{"formula": "Li2AuSn", "sg": "F-43m", "xc": "r2SCAN", "density of states within about 0.2 eV of the Fermi energy [states/eV per atom]": 0.245, "average band velocity magnitude at E_F [10⁵ m/s]": 10.85}
{"formula": "tetragonal Li3Sb", "sg": "P4/mmm", "xc": "PBEsol", "density of states within about 0.2 eV of the Fermi energy [states/eV per atom]": 0.463, "average band velocity magnitude at E_F [10⁵ m/s]": 5.510}